Computed values

Within r2SCAN meta-GGA, Pd6In3Sn5 (Cm, monoclinic) is found to have a ρ of 8.878 g/cm3, an average nearest-neighbor distance of 2.718 angstrom, a lattice constant a of 19.27 angstrom, a b lattice parameter of 4.225 angstrom, a c of 7.301 angstrom and a lattice parameter β (conventional cell) of 97.25 degrees.

SnWSe4 (P2/m) was studied in r2SCAN+rVV10, where its ρ equals 7.092 g/cm3, its average nearest-neighbor distance equals 2.565 angstrom, its mean interatomic distance between tin and its 6 nearest neighbouring atoms equals 2.757 angstrom and its mean interatomic distance between tungsten and its 6 nearest neighbouring atoms equals 2.545 angstrom.